Calculated properties

[PBE+D3(BJ)] Hf2Te3S3 [Pm], sheet, 2 layers (remark: doubtful): energy of cleavage = 0.47 J/m2
[optB88-vdW] Al4GaP5 [Cm], point defect C(P) (site 3 of 5), 1 in 15: computed maximum gap around the Fermi energy = 1.455 eV, computed highest occupied to lowest unoccupied eigenvalue gap = 0.000 eV
[SevenNet-l3i5 (machine-learned potential)] Ge3PbS4, ultrathin sheet: max. Γ phonon freq. (computed cell) = 317.1 cm-1
[r²SCAN] AlGa3P3Sb [Pmm2]: V/N = 22.2 Å^3/atom
[EAM (force field)] WMo [P21/m], (001) surface, 20.5 Å film: specific surface energy = 3.12 J/m2
[r²SCAN] MgS2Se2Zn3 [P3m1], (11-20) face, 4.0 Å film: computed band gap = 3.34 eV
[r²SCAN] GeSiSn2 [R3m], point defect Sb(Ge), 14.3% Sb: lattice parameter a = 4.337 Å, c = 21.19 Å, mean distance between the dopant and its 4 nearest neighbours = 2.792 Å, ΔV_atom/V_atom = 2.361 %
[HSE06@PBE] InP, (110) slab, about 12 Å thick: conduction band minimum below the vacuum level = 3.77 eV
[GGA-PBEsol] CdHgS4Zn2 [R3m], point defect Se(S) (next to 3 Hg and 1 Zn), 1 in 16: lattice parameter a = 3.959 Å, c = 39.37 Å, mean distance between the dopant and its 4 nearest neighbours = 2.549 Å, ΔV_atom/V_atom = 0.890 %
[HSE06@PBE] HfO2 [Pca2_1], (010) face, 5.0 Å film: VBM depth below vacuum = 8.39 eV
[LAK] HfSiTe4 [Cmc21]: computed band gap = 0.76 eV
[PET-OMat-S (machine-learned potential)] Ga4Mn [R-3m], point defect Ge(Ga), 1 in 24: substitution energy E_sub = 0.56 eV
[GGA-PBEsol] Ga4As3Sb [Cm], (010) surface, 4.1 Å film: specific surface energy = 0.48 J/m2
[GGA-PBE] BrKO3 [R3m], (11-20) face, 12.1 Å film: VBM depth below vacuum = 6.57 eV
[PBE0@PBE] MoO6W [Pm], ultrathin sheet, 2 layers (remark: doubtful): conduction band minimum below the vacuum level = 6.24 eV
[BLYP] Cd2TeSe [P-4m2] (remark: doubtful: it includes the strain energy of another functional's geometry): enthalpy of mixing ΔH_mix from the F-43m end members CdTe and CdSe = 14.68 meV per atom
[HSE06@PBE] TlBiSeTe [R3m], (11-20) surface, 8.7 Å film: VBM depth below vacuum = 4.88 eV
[GGA-PBE] HgMgTe3Zn [Imm2], (100) face, 8.9 Å film (remark: doubtful: it includes the strain energy of another functional's geometry): specific surface energy = 0.20 J/m2
[r²SCAN] Ge2Si5Sn [Cm]: V/N = 22.4 Å^3/atom
[DFT-LDA] HfS10Sn4 [C2/m], ultrathin sheet, 2 layers (remark: doubtful: the k-mesh, or the interpolation on it, may be too coarse): VBM depth below vacuum = 6.81 eV
[CHGNet 0.3.0+D3(BJ) (machine-learned potential)] HfSeSi [P4/nmm], (100) face, 3.6 Å film: specific surface energy = 1.41 J/m2
[GGA-PBEsol] RhSi [P2_1/c], (010) face, 9.2 Å film: workfunction = 4.56 eV
[r²SCAN] CoB [Pnma], Fe substituting for Co, 1 in 16 (remark: doubtful): density of states within about 0.4 eV of the Fermi energy = 0.344 states/eV per atom
[PBE+D3(BJ)] CdMgO4Zn2 [Cm] (remark: doubtful: it includes the strain energy of another functional's geometry): E_form = -1.61 eV per atom